First-principles data

compound  symmetry  case  functional  remark  result
TiTaMoRh (110)  F-43m  11.1 Å slab  r2SCAN+SOC  -  density of states within about 0.2 eV of the Fermi level 0.629 states/eV per atom
Ga7P3As2Sb2  P1  neutral antimony vacancy (VSb) (site 2 of 2), 28-atom cell, μi = μi(pure element)  LDA  doubtful: it includes the strain energy of another functional's geometry  formation energy 2.7 eV
Zr4CuN2  P21/m  tungsten atom occupying a zirconium lattice site (WZr) (16-fold site), 1 in every 16 substituted  r²SCAN  -  density of states within about 0.4 eV of the Fermi level 0.411 states/eV per atom
FeCu2Al4  R-3m  (0001) surface, 19.7 Å film  GGA-PBEsol  -  magnetic moment 0.1 μB per atom
CuGePSe (11-20)  R3m  13.4 Å slab  PET-OMAD-S (machine-learned potential)  -  surface energy 0.6 J/m²
MgTe  F-43m  silicon atom occupying a tellurium lattice site (SiTe), 1 in every 16 substituted  GGA-PBEsol  -  net spin moment of the cell 2 μB; largest spin moment on one atom 0.697 μB
HfSnS3Te  P3m1  -  r2SCAN+D3(BJ)+SOC  doubtful  density of states within about 0.4 eV of the Fermi level 0.226 states/eV per atom
Ag2CdSnS3Se  Cm  chlorine atom occupying a sulfur lattice site (ClS) (site 1 of 2), doped with 8.33% chlorine  HSE  -  calculated gap between filled and empty levels 0.000 eV